Calculated properties

With PBEsol, we obtain for HfMoN2 [P-6m2] (-2% biaxial strain in the (0001) plane) a lattice constant a of 2.916 angstrom, a c lattice constant of 5.625 angstrom, a density of 12.13 g/cm3, an average nearest-neighbor distance ⟨dNN⟩ of 2.163 angstrom, a minimum first-shell distance around Mo of 2.131 angstrom and a first-shell Mo bond distance (max.) of 2.131 angstrom.
With PBE, we obtain for PrFe3Ge2 [P6/mmm] a lattice constant a of 5.350 angstrom and a c lattice constant of 3.871 angstrom.